Calculated properties

Iodoethane adsorbed on a-Si$_3$N$_4$ surface bearing 4.3 NH$_2$ groups and 4.3 NH groups per nm² (1.16 nm² cell, gas at 10 Pa) was studied in transition-state theory on HSE06-D3(BJ)//r²SCAN+rVV10 (remark: not checked against measurements; one patch of a glass that a learned potential made; the slab has a lower form), where its log10 θ$_{eq}$ of the intact molecule at 250 °C, neglecting reactions equals -6.3. Within transition-state theory on optB88-vdW//r²SCAN+rVV10, tetrakis(dimethylamido)molybdenum adsorbed on a full inhibitor layer of acetylacetone (enol) (bound by Hacac → C5H7O2* + ½ H2; 2.7 per nm²), less one molecule per cell, on bare W(110) surface (1.48 nm² cell, gas at 10 Pa) (remark: not checked against measurements; it binds more strongly between the inhibitors; its electronic state is in doubt; rates may be too high at low temperature; with estimated vibrations) is found to have a log10 θ$_{eq}$ of the intact molecule at 250 °C, neglecting reactions of -3.4.